Simulation summary

MnRu4Al3 (P4/mmm) / DFT-r2SCAN / absolute value of the nuclear quadrupole coupling constant of ruthenium 18.0 MHz / highest nuclear quadrupole resonance frequency of ruthenium 4.95 MHz
Sn$_{3}$PtCa$_{2}$ (Fmmm) / DFT-r2SCAN / density of states at the Fermi level with spin-orbit coupling 0.36 per eV per atom
CrNiCs$_{2}$Se$_{4}$ (C2/c) / r2SCAN+rVV10 / electron band mass 7.60 m0
Ni$_{6}$SrAs$_{2}$ (P4/mmm) / DFT-r2SCAN / interband imaginary permittivity ε″ at 3 eV 8.7 / interband imaginary permittivity ε″ at 5 eV 6.1